DFT results

ordered SrAs₁.₅P₁.₅ (Cm, monoclinic)
functional: LDA
volume: 22.1 Å³ per atom